Computed values

Crystal, Space group, Case, Theory, Cell length a [Å], Unit cell dimension c [Å], Average nearest-neighbor distance at the 6-coordinate dopant site [Å], Change in average atomic volume [%]
ZrY₂N₃, "I4/mmm, no. 139", "Sc_Y, 1/10 substitution", r²SCAN, 3.366, 14.24, 2.337, -1.501